{"compound": "AgInHfTe3", "space_group": "P21/m, monoclinic", "method": "DFT-HSE06", "calculated least direct gap [eV]": 0.60, "calculated band gap with spin-orbit coupling [eV]": 0.38, "calculated least direct gap with spin-orbit coupling [eV]": 0.53}